Computed values

CaCrO2Br (C2/m, monoclinic)
functional: r2SCAN+U
nearest neighbours (Cr–O): 1.89 Å
nearest neighbours (Ca–O): 2.26 Å
nearest neighbours (Ca–Br): 2.95 Å

TlAtCl4 (Fddd, orthorhombic)
functional: r2SCAN+rVV10
nearest neighbours (At–Cl): 2.59 Å
nearest neighbours (Tl–Cl): 3.26 Å